First-principles data

C2H4 adsorbed on the (100) facet of NiAl with Al as the terminating layer by rev-vdW-DF2 (remark: this method missed its lab check on binding energies) -> harmonic free energy of adsorption at 10 Pa and 200 °C -0.61 eV, harmonic free energy of adsorption at 10 Pa and 300 °C -0.37 eV, harmonic free energy of adsorption at 10 Pa and 400 °C -0.13 eV
bare W(110), one impact of a neutral 25 eV Xe atom, incident along the normal, aimed at a point 0.1 Å from the highest W atom, on a line that passes 0.10 Å from W at the top and 1.48 Å from W 2.1 Å below the top, slab at 0 K, depths below the host's highest atom, negative above it by r²SCAN molecular dynamics (remark: one trajectory, not a mean) -> projectile kinetic energy at 76.6 fs 1.61 eV, projectile kinetic energy at 111.5 fs 2.39 eV, projectile kinetic energy at 147.4 fs 2.61 eV, projectile kinetic energy at 183.4 fs 2.62 eV
amorphous ternary oxide containing gallium and zinc in a mole ratio of 1 to 2, O atom (neighbours Ga at 1.85 Å (which has 4 O), Zn at 2.07 Å (5 O), Zn at 2.09 Å (4 O), Zn at 2.31 Å (5 O)), defect-free, quenched sample 3, 1 eV broadening, energy scale calibrated to ZnO's measured peak by LAK with a full core hole on r²SCAN geometries (remark: such values missed their lab check; a learned potential made the glass) -> photon energy at which the O K-edge absorption cross section first reaches 0.25 Mb 531.80 eV, intensity-weighted mean energy of the O K-edge absorption (528–548 eV) 538.15 eV, E_peak (O K-edge XAS, peak 1 of 3) 533.4 eV, E_peak (O K-edge XAS, 2nd of 3 peaks) 535.6 eV, energy of the 3rd of 3 absorption maxima at the oxygen K edge 541.4 eV
step Al(CH3)2Cl* + ZrI4* → Al(CH3)2ClI* + ZrI3* on ZrAl3(110) (D0_23 structure, Al-terminated) by r²SCAN+rVV10//rev-vdW-DF2 (remark: this method puts whole depositions too far uphill) -> reaction energy for separately adsorbed reactants and products 0.77 eV
amorphous ternary oxide containing indium and zinc in a mole ratio of 1 to 1, O atom (bonded to 3 In at 2.12 to 2.16 Å), defect-free, quenched sample 7 by LAK on r²SCAN geometries (remark: such values missed their lab check; a learned potential made the glass) -> C_Q(¹⁷O) 4.25 MHz
monoclinic O2Zr (P21/c), Ir atom occupying a Zr lattice site, charge -2, spin 1/2, about C1 symmetry, nucleus: Ir with 4 O at 1.93 to 2.07 Å and 1 Zr at 2.83 Å, part of the defect and with the most spin by DD-PBE0 on HSE06 geometries (remark: transition-metal guests' couplings missed their lab check; this charge is never the stable one; much of the isotropic part may be the PAW potential's error; the PAW potential made test molecules' isotropic parts too large; the orbital term is left out, and may be large; the isotropic part lacks core polarization) -> isotropic hyperfine constant a_iso of iridium-193 -46.5 MHz
cubic Rh (Fm-3m), decohesion at a (111) layer of platinum atoms substituting for rhodium, 4.0 Pt per nm² or 1 per 4 primitive cells of the plane, neutral cell, cut between atomic planes 2.19 Å apart, with Pt on the relaxed surface after cleaving by r²SCAN (remark: r2SCAN probably overstates the clean faces' magnetism) -> QTAIM atomic charge q(Pt) -0.35 e, closest Pt-Rh contact 2.688 angstrom, height of platinum relative to the outermost substrate atom 0.07 angstrom
copper on the gallium site near the interface of a-Al2O3 on a-InGa3Zn2O8, 0.4 Å into the amorphous InGa3Zn2O8 from interface 1, at a site bonded to 4 O by r²SCAN (remark: one site in one model; shallow levels aren't counted; includes a wider rearrangement of the stack; its depth differs with its charge) -> equilibrium charge state for EF = E_VBM of a-InGa3Zn2O8 3 e, equilibrium charge state at EF = EC in a-InGa3Zn2O8 -1 e
Zr-O bond breaking by HF2⁻(aq) in ZrO2 modeled as a Zr(OH)3-OZr(OH)3 cluster, no further explicit waters, etchant at 1 mol/L, a path on which the metal first binds the new group by PBE0-D3(BJ)/SMD//B3LYP-D4 (remark: this method missed its lab check; the change with temperature is unreliable; the metal has fewer neighbors than in many solids, so may react far more easily than its film; the metal may hold too few waters; with so few waters the barrier may be far off; ωB97M-V's barriers on metals are below measured ones; forms with a further bridge, which can be much lower, were left out) -> log₁₀(k_TST/s⁻¹) per bond (80 °C, [etchant] = 1 M) 3.2
clean (101)-oriented anatase-type TiO2 surface, F atom (bonded to C; one of 5 alike) of intact adsorbed hexafluoroacetylacetone (enol), coverage 0.86 per nm² by r²SCAN ΔSCF on r²SCAN+rVV10 geometries (remark: not checked against measurements; at best metastable, as a reacted form is lower) -> F 1s chemical shift relative to F bonded to C in gas-phase Hhfac, mean over 5 alike atoms -0.84 eV, initial-state part of the F 1s shift (relative to F bonded to C in gaseous Hhfac, a mean over 5 such atoms) 0.17 eV, final-state (screening) part of the F 1s shift (relative to F bonded to C in gaseous Hhfac, a mean over 5 such atoms) -1.01 eV
MoP (P-6m2), Nb migration by the interstitial mechanism by optB86b-vdW on r²SCAN geometries (remark: not checked against measurements) -> barrier to migration parallel to the (001) plane 1.35 eV, activation energy for migration in three dimensions 1.63 eV, solution energy at the highest saddle point, relative to bulk Nb 7.89 eV, ΔE (true interstitial − most stable form, on a host atom's site) 0.62 eV, diffusion barrier between interstitial sites, excluding paths that rest on a host atom's site 0.73 eV
the aqueous oxidation of the Si-Ge bond of SiH2(GeH3)-GeH3 (a cluster model of SiGe) by peracetic acid with HF, 3 further explicit waters, etchant at 1 mol/L, its parts already together, an alternative to the lowest path found, multistep oxidation by r²SCAN-D4/SMD//B3LYP-D4 (remark: this method missed its lab check; rough, as a constrained structure stands in for a saddle; ωB97M-V's barriers for Ge and SiGe are far above those from measured etch rates) -> overall free-energy barrier ΔG‡ (25 °C, largest climb from the reactants or any earlier minimum) 86.4 kJ mol⁻¹
V_Si near the SiO2/Si0.75Ge0.25(001) interface (Si0.75Ge0.25 pseudomorphic to Si), 0.9 Å into the Si0.75Ge0.25 from interface 1, at a site bonded to 2 O + 2 Si, Fermi level at the VBM of Si0.75Ge0.25, against Si by r²SCAN (remark: one site in one model; the defect moves or rebonds away from this site; includes a wider rearrangement of the stack; not checked against measurements) -> ΔHf (q = -1) 1.93 eV
RuCl4 + HCOOH → Ru(HCOO)Cl3 + HCl (gas-phase protonolysis) by ωB97M-V//ωB97X-D3(BJ) (ωB97X-V for some structures) (remark: this method missed its lab check on transition metals' reaction enthalpies; a ground state's spin is unsure) -> reaction enthalpy ΔHr (298 K) 19.6 kJ mol⁻¹, reaction Gibbs energy ΔrG at 100 °C and 1 bar 24.3 kJ mol⁻¹, reaction Gibbs energy ΔrG at 200 °C and 1 bar 24.8 kJ mol⁻¹, reaction Gibbs energy ΔrG at 300 °C and 1 bar 25.0 kJ mol⁻¹, reaction Gibbs energy ΔrG at 400 °C and 1 bar 24.9 kJ mol⁻¹
clean (0001) surface of the β polymorph of Si3N4, band of the torsion of CH3 bonded to N (mixed with the skeletal bend at Si bonded to three C and N; one mode per cell) at the reacting site after the step SiMe3(NMe2) → SiMe3* + NMe2*, 1.5 nm² cell by rev-vdW-DF2 (remark: not checked against measurements; the product may have lower forms; less sure, as it couples to atoms that were held) -> IIR per cell (E ⊥ surface) 1.8 km/mol
hexagonal Si2V (P6222), randomly distributed Si vacancies, 5.8 per 100 lattice sites, or 9% of the Si sites, begun with parallel moments, atoms at rest, averaged over directions by LDA + Kubo-Greenwood on PBEsol geometries (remark: the host has few or slow carriers, so it may be off severalfold) -> ρ0↑ (↑ = spin parallel to the starting moments) 330 μΩ-cm, spin-resolved residual resistivity for spin opposite to the starting magnetization 330 μΩ-cm